| compound | symmetry | system | theory | remark | substitutional energy [eV] |
|---|---|---|---|---|---|
| Cu₂O (cuprous oxide) | Pn3̄m | F incorporated on the O sublattice (FO), 1 out of 8 | revPBE | doubtful: it includes the strain energy of another functional's geometry | 0.91 |
| CaCu₂Se₄Sn | I4̄ | Co incorporated on the Cu sublattice (CoCu) (site 1 of 2), 1 out of 8 | GGA-PBEsol | - | 0.81 |
| Se₄TaW | P6̄m2 | P incorporated on the Se sublattice (PSe) (next to 3 W), 1 out of 16 | GGA-PBEsol | doubtful: it includes the strain energy of another functional's geometry | 1.13 |
| Hf₃S₅Se₃Zr | Pm | Cl incorporated on the S sublattice (ClS) (site 3 of 5), 1 out of 10 | PBE+D3(BJ) | - | -0.13 |
| Cu | Fm-3m | Co substituting for Cu, 1 in 27 | MACE-MPA-0 (machine-learned potential) | - | 0.69 |
| Al₄CoNi₃ | P4/mmm | Au incorporated on the Co sublattice (AuCo), 1 out of 4 | PET-OMat-S (machine-learned potential) | - | 0.97 |
| Co₃Cr₃Ir₂ | P6̄m2 | Mo incorporated on the Co sublattice (MoCo), 1 out of 9 | PET-OMat-S (machine-learned potential) | - | -0.04 |
| MgO₄SiZn | I2₁2₁2₁ | Al incorporated on the Zn sublattice (AlZn), 1 out of 4 | GGA-PBEsol | - | -1.10 |